- BeSO4 [I-4, no. 82]: GGA-PBEsol lowest q = 0 optical phonon frequency ν_opt (minus sign if imaginary) 170.2 cm⁻¹, relative permittivity ε_r (electronic contribution, averaged over directions) 2.416, n_∞ (orientational average) 1.554, birefringence (n_e − n_o) 0.008